We ran DFT-PBEsol on LaRhIn5 (P4/mmm) and found that its phonon-limited resistivity at 300 K is 12.9 μΩ cm.
We ran DFT-r2SCAN on Sc3S4 (I4/mmm) (+1.6% biaxial strain in the (100) plane) and found that its phonon-limited resistivity at 300 K is 30.6 μΩ cm.
When Ca2Pd2In (Immm) (on the lattice of Ca2Pd2Ag) is calculated with DFT-PBEsol, the phonon-limited resistivity at 300 K is 12.4 μΩ cm.
When fcc Au (+3% uniaxial strain along [001]) is calculated with DFT-r2SCAN, the phonon-limited resistivity at 300 K is 3.0 μΩ cm. Experiment gives unstrained Au (Fm-3m) a resistivity of 2.4 μΩ cm (bulk value).
When TiNbMo2 (Pm) is calculated with DFT-r2SCAN, the phonon-limited resistivity at 300 K is 18.2 μΩ cm.
When Nb2WMoC4 (Cm) is calculated with DFT-r2SCAN, the phonon-limited resistivity at 300 K is 57.5 μΩ cm.
We ran DFT-PBEsol on Hf2NbCN2 (I4/mmm) and found that its phonon-limited resistivity at 300 K is 16.8 μΩ cm.
When Co2TiSi2 (I4/mmm) (on the lattice of Co2HfSi2) is calculated with DFT-PBEsol, the phonon-limited resistivity at 300 K is 20.8 μΩ cm.
When HfAs (R3m) is calculated with DFT-PBEsol (remark: doubtful), the phonon-limited resistivity at 300 K is 44.6 μΩ cm.
When V4Mo3 (R-3m) is calculated with DFT-PBEsol, the phonon-limited resistivity at 300 K is 10.8 μΩ cm.
We ran DFT-PBEsol on HfZrLiZn (P4mm) and found that its phonon-limited resistivity at 300 K is 48.4 μΩ cm.
We ran DFT-r2SCAN on Sc4N2SbTe (P-6m2) and found that its phonon-limited resistivity at 300 K is 82.6 μΩ cm.
When rock-salt HfN (+5.4% shear strain between [110] and [001]) is calculated with DFT-r2SCAN, the phonon-limited resistivity at 300 K is 15.6 μΩ cm. Experiment gives unstrained HfN (Fm-3m) a resistivity of 32 μΩ cm (300 K).
We ran DFT-r2SCAN on TiIr6Rh (Fm-3m) and found that its phonon-limited resistivity at 300 K is 9.7 μΩ cm.
When TiTaW2 (F-43m) is calculated with DFT-PBEsol, the phonon-limited resistivity at 300 K is 10.4 μΩ cm.
When Pd2Si (P4/nmm) is calculated with DFT-r2SCAN, the phonon-limited resistivity at 300 K is 19.9 μΩ cm. In the lab, Pd2Si (P-62m) shows a resistivity of 30 μΩ cm (single crystal, high-purity bulk).